{"formula": "ThTe3", "sg": "P21/m", "xc": "r2SCAN+rVV10", "calculated band gap [eV]": 0.67}
{"formula": "SrHgBiH", "sg": "P3m1", "xc": "HSE", "calculated band gap [eV]": 0.13}
{"formula": "CdSn4Te5", "sg": "I4/m", "xc": "HSE", "calculated band gap [eV]": 0.00}
{"formula": "defect chalcopyrite CdIn2Te4", "xc": "GW (G0W0@r2SCAN)", "calculated band gap [eV]": 1.87, "lab value": "band gap 1.15 eV (indirect)"}
{"formula": "BaCeRh2P2", "sg": "P-3m1", "xc": "GGA-PBE", "calculated band gap [eV]": 0.00}
{"formula": "BaSiO3", "sg": "P212121", "xc": "HSE", "calculated band gap [eV]": 6.38}
{"formula": "CaF5Ga", "sg": "C2/c", "xc": "HSE", "calculated band gap [eV]": 8.52}
{"formula": "ErO6Sc3", "sg": "I212121", "xc": "r²SCAN", "remark": "4f levels left out", "calculated band gap [eV]": 4.59}